Calculations on the aqueous oxidation of the Ge-Si bond of Ge(SiH3)(OH)2-SiH3 (a cluster model of SiGe) by H2O2 with NH3 (3 further explicit waters, etchant at 1 mol/L, its parts already together, multistep oxidation) with LC-ωPBE-D3(BJ)/SMD//B3LYP-D4 (remark: this method missed its lab check) yield a relative Gibbs energy of the pre-reactive complex (25 °C, separated reactants as zero) of 21.0 kJ mol⁻¹, a free energy of TS1 (Si–O formation with H transfer) relative to the isolated reactants at 25 °C of 39.7 kJ mol⁻¹, an IM1 Gibbs energy minus the sum of the isolated reactant Gibbs energies (bond unbroken, T = 25 °C) of 43.2 kJ mol⁻¹, a Gibbs free energy change ΔG on going from the separated reactants to the second TS (Ge–Si scission) at 25 °C of 71.8 kJ mol⁻¹, a Gibbs free energy of the second intermediate (bond cleaved, nothing in its place) relative to the separated reactants at 25 °C of 46.4 kJ mol⁻¹ and a Gibbs energy of the third transition state relative to the separated reactants (Ge-O forms, Si-O forms and O-O breaks, 25 °C) of 106.9 kJ/mol. Calculations on the aqueous cleavage of the Sn-O bond of Sn(OH)3-OGa(OH)2(H2O) (a cluster model of an oxide of In, Ga, Zn or Sn, such as IGZO or ITO) by HF2⁻ (microsolvated by 3 extra waters, 1 mol/L etchant, metal binds the entering ligand first) with LC-ωPBE-D3(BJ)/SMD//B3LYP-D4 (remark: this method missed its lab check; includes the metal's uptake of water; the metal may hold too few waters; forms with a further bridge, which can be much lower, were left out) yield a relative Gibbs energy of the pre-reactive complex (25 °C, separated reactants as zero) of -57.3 kJ mol⁻¹, a Gibbs free energy change at 25 °C from the separated reactants to transition state 1 (Sn-F bond-forming step) of -11.1 kJ mol⁻¹, a free energy at 25 °C of the intermediate with the bond unbroken and a new non-aqua ligand on the metal centre, relative to the isolated reactants of -81.4 kJ mol⁻¹, a Gibbs free energy change ΔG on going from the separated reactants to the second TS (Sn–O scission) at 25 °C of -36.9 kJ mol⁻¹ and a ΔGPC relative to isolated reactants (T = 25 °C) of -91.6 kJ mol⁻¹. Calculations on Ge-Ge cleavage by F⁻(aq) in SiGe modeled as the Ge(GeH₃)(SiH₃)(OH)-GeH₃ cluster (with 3 extra water molecules treated explicitly, 1 mol L⁻¹ etchant, direct pathway involving no adduct) with PBE0-D3(BJ)/SMD//B3LYP-D4 (remark: this method missed its lab check) yield a relative Gibbs energy of the pre-reactive complex (25 °C, separated reactants as zero) of 24.3 kJ mol⁻¹, a ΔG(separated reactants → intermediate) at 25 °C, with the bond cleaved and a new substituent on the central atom of 118.8 kJ mol⁻¹, a relative free energy of the second transition structure (H transfer) at 25 °C, with the sum of the isolated reactants set to zero of 131.5 kJ mol⁻¹ and a ΔGPC relative to isolated reactants (T = 25 °C) of 68.1 kJ mol⁻¹. With PBE0-D3(BJ)/SMD//B3LYP-D4, we obtain for aqueous Si–O scission in a SiF₃-OSiH₃ cluster used to model SiO₂ (H2O as the attacking species, ethylenediamine as the promoter) (microsolvated by 3 extra waters, 1 mol/L etchant, associative route) (remark: this method missed its lab check) a relative Gibbs energy of the pre-reactive complex (25 °C, separated reactants as zero) of 31.7 kJ mol⁻¹, a G_rel of the 1st intermediate (adduct, T = 25 °C, referenced to separated reactants) of -50.9 kJ mol⁻¹, a free energy of the second transition state (Si–O bond formation and hydrogen transfer) with respect to the isolated reactants at 25 °C of -5.5 kJ mol⁻¹, a ΔG of the second intermediate vs. separated reactants (adduct, 25 °C) of -37.6 kJ mol⁻¹, a TS3 free energy vs. free reactants (H transfer with Si-O bond rupture, 25 °C) of -5.1 kJ mol⁻¹ and a ΔGPC relative to isolated reactants (T = 25 °C) of -49.9 kJ mol⁻¹.